Computed values

Ti15WS32 (R-3m); DFT (r2SCAN); mean atomic volume: 20 A^3/atom
monoclinic RbBSe<sub>3</sub> (P2<sub>1</sub>/c); hybrid DFT (HSE06); calculated minimum direct energy gap: 2.63 eV; calculated SOC-corrected band gap: 2.52 eV
tetragonal Mo<sub>2</sub>OsB<sub>2</sub> (P4/mbm); DFT (r2SCAN); magnetization M: 0.0 μB/atom
Sc2TiN (Immm); DFT (r2SCAN); γ (most stable face and termination, N-rich limit): 1.27 J/m2; WF of the most easily formed facet in its most stable termination at the nitrogen-rich chemical potential limit: 3.17 eV